DFT results

Task: estimate the r²SCAN+rVV10//rev-vdW-DF2 result for solid Ti(OCH2tBu)2(C6H6NO)2 (C6H6NO has SMILES [O-]Cc1ccccn1) (molecular crystal, space group Cₛ⁴ (Cc), Z = 2 per primitive cell) (remark: the same calculation in rev-vdW-DF2 missed its lab check on differences between like compounds).
Answer: sublimation energy excluding zero-point and thermal contributions 187.6 kJ mol⁻¹ and sublimation enthalpy at 298 K from the static energy with a −2RT correction 182.6 kJ mol⁻¹

Task: estimate the r²SCAN+rVV10//rev-vdW-DF2 result for the sublimation Ti2(dmae)4(C2H4O2)2(s) → Ti2(dmae)4(C2H4O2)2(g) (C2H4O2 has SMILES [O-]CC[O-]) (crystalline molecular solid, P-1 symmetry, primitive-cell Z = 1) (remark: the same calculation in rev-vdW-DF2 missed its lab check on differences between like compounds).
Answer: sublimation energy excluding zero-point and thermal contributions 190.7 kJ mol⁻¹ and sublimation enthalpy ΔH_sub at 298 K 186.1 kJ mol⁻¹

Task: estimate the r²SCAN+rVV10//rev-vdW-DF2 result for the sublimation In2(C7H16NO)2(tBu)4(s) → In2(C7H16NO)2(tBu)4(g) (C7H16NO has SMILES CC(C)(C)NCCC[O-]) (hypothetical molecular crystal built by substitution in the Ga analogue's structure, C2/c, 4 f.u. in the primitive cell, crystallographic disorder replaced by an ordered arrangement) (remark: the same calculation in rev-vdW-DF2 missed its lab check on differences between like compounds).
Answer: sublimation energy excluding zero-point and thermal contributions 177.1 kJ mol⁻¹ and sublimation enthalpy at 298 K from the static energy with a −2RT correction 172.2 kJ mol⁻¹

Task: estimate the r²SCAN+rVV10//rev-vdW-DF2 result for solid Sr(C13H23)2(thf) (C13H23 has SMILES C=C(C=C([CH2-])C(C)(C)C)C(C)(C)C) (molecular crystal, space group P-1, 4 formula units per primitive cell) (remark: the same calculation in rev-vdW-DF2 missed its lab check on differences between like compounds).
Answer: sublimation energy excluding zero-point and thermal contributions 171.1 kJ mol⁻¹ and sublimation enthalpy at 298 K from the static energy with a −2RT correction 166.2 kJ mol⁻¹

Q: What does rev-vdW-DF2 give for solid CaMg(hmds)4 (molecular crystal, space group P-1, 2 formula units per primitive cell, an ordered model of a disordered crystal) (remark: this method missed its lab check on differences between like compounds; this functional's sublimation energies depend on the pseudopotentials)?
A: The sublimation energy excluding zero-point and thermal contributions is 173.3 kJ mol⁻¹, the sublimation enthalpy at 298 K from the static energy with a −2RT correction is 168.3 kJ mol⁻¹, the negative of the intermolecular contribution to the lattice energy (−U_inter) is 186.2 kJ mol⁻¹ and the energy of the gas-phase optimised molecule relative to the isolated molecule in its crystal conformation is -12.9 kJ mol⁻¹.

Q: What does r²SCAN-D4//rev-vdW-DF2 give for solid Lu(C10H10F7O2)3(bipy) (C10H10F7O2 has SMILES CC(C)(C)C(=O)C=C([O-])C(F)(F)C(F)(F)C(F)(F)F) (molecular solid in P21/c, primitive cell of 4 formula units, assumed to pack like the corresponding dysprosium compound) (remark: the same calculation in rev-vdW-DF2 missed its lab check on differences between like compounds)?
A: The sublimation energy excluding zero-point and thermal contributions is 177.7 kJ mol⁻¹, the sublimation enthalpy at 298 K from the static energy with a −2RT correction is 172.7 kJ mol⁻¹ and the D4 dispersion correction to the static sublimation energy is 122.9 kJ mol⁻¹.